Simulation summary

[HISS] Pt2ZnGa2 (P-3m1), Ag substituting for Pt, 5.56% Ag: N(E) within ~0.4 eV of EF = 0.254 states/eV per atom
[DFT (PBEsol)] A15 SnNb₃: N(E) within ~0.4 eV of EF = 1.159 states/eV per atom
[DFT (r2SCAN)] BiAg₃Te₄ (Pmn2₁, orthorhombic): N(E) within ~0.4 eV of EF = 0.597 states/eV per atom
[hybrid DFT (HSE06)] MoSnTe₄ (P-6m2, hexagonal), neutral hydrogen interstitial, periodic cell with 24 atoms: N(E) within ~0.4 eV of EF = 0.297 states/eV per atom
[optB88-vdW] Al₃FeZr₃Si₂ (P-62m, hexagonal): N(E) within ~0.4 eV of EF = 0.641 states/eV per atom
[HSE12] W₃TaS₂Se₆ (Pmm2, orthorhombic): N(E) within ~0.4 eV of EF = 0.223 states/eV per atom
[DFT (PBEsol)] NbZr₄CN₄ (R-3m, rhombohedral), neutral antisite niobium on the zirconium sublattice (next to 3 C and 3 N), periodic cell with 30 atoms (remark: doubtful: it relaxed to a cell whose proportions differ from the given one's by over 8%): N(E) within ~0.4 eV of EF = 0.333 states/eV per atom
[optB88-vdW] 1T-SiTe₂, substitutional rhenium on the silicon site, 25% Re doping: N(E) within ~0.4 eV of EF = 0.693 states/eV per atom
[hybrid DFT (HSE06)] PtRu₅CoNb₅ (Imm2, orthorhombic): N(E) within ~0.4 eV of EF = 0.599 states/eV per atom
[rev-vdW-DF2] PtRhY (Imma, orthorhombic): N(E) within ~0.4 eV of EF = 0.754 states/eV per atom
[DFT (PBEsol)] Cu₂AgCo₂ (P3m1, trigonal), substitutional lithium on the silver site (site 2 of 2), 16.7% Li doping: N(E) within ~0.4 eV of EF = 0.724 states/eV per atom, spin polarization ratio near the Fermi energy = -49.62 %, net spin magnetisation per cell = 18.93 μ_B, highest spin moment of any atom = 1.635 μ_B
[r²SCAN+SOC] WTa₃ (P4/mmm, tetragonal), substitutional hafnium on the tungsten site, on 1 of 8 sublattice sites: N(E) within ~0.4 eV of EF = 1.098 states/eV per atom
[DFT (r2SCAN)] trigonal BaSi₂: N(E) within ~0.4 eV of EF = 0.285 states/eV per atom
[DFT (r2SCAN)] InAg₂AuLa₄ (R-3m, rhombohedral): N(E) within ~0.4 eV of EF = 0.868 states/eV per atom
[DFT (PBEsol)] ScMnCo2C (P2/m): N(E) within ~0.4 eV of EF = 0.767 states/eV per atom, spin polarization ratio near the Fermi energy = -44.18 %, highest spin moment of any atom = 1.099 μ_B
[DFT-LDA] TiZr₅HfN₇ (Cm, monoclinic), substitutional oxygen on the nitrogen site (site 6 of 7), on 1 of 21 sublattice sites: N(E) within ~0.4 eV of EF = 0.345 states/eV per atom